DFT results

With rev-vdW-DF2, we obtain for MoBr4_ads on molybdenum (321) (remark: this method missed its lab check on binding energies) a G_ads (harmonic), 10 Pa, 200 °C of -5.15 eV, a G_ads (harmonic), 10 Pa, 300 °C of -4.86 eV and a G_ads (harmonic), 10 Pa, 400 °C of -4.58 eV.
With r2SCAN+rVV10//rev-vdW-DF2, we obtain for NbBr5(ads) on NbSi2(10-12) with Si termination (remark: the same calculation in rev-vdW-DF2 missed its lab check on binding energies; some starts fell apart, so it may be short-lived) a G_ads (harmonic), 10 Pa, 200 °C of -1.53 eV, a G_ads (harmonic), 10 Pa, 300 °C of -1.24 eV and a G_ads (harmonic), 10 Pa, 400 °C of -0.96 eV.
Calculations on SiF2I2 adsorbed on C54-TiSi2(111) with Si termination with rev-vdW-DF2 (remark: this method missed its lab check on binding energies) yield a G_ads (harmonic), 10 Pa, 200 °C of 0.85 eV, a G_ads (harmonic), 10 Pa, 300 °C of 1.11 eV and a G_ads (harmonic), 10 Pa, 400 °C of 1.37 eV.
With rev-vdW-DF2, we obtain for Al(N(CH3)2)Br2 adsorbed on Al-terminated Al3Ta(110) (remark: this method missed its lab check on binding energies) a G_ads (harmonic), 10 Pa, 200 °C of -1.36 eV, a G_ads (harmonic), 10 Pa, 300 °C of -1.07 eV and a G_ads (harmonic), 10 Pa, 400 °C of -0.78 eV.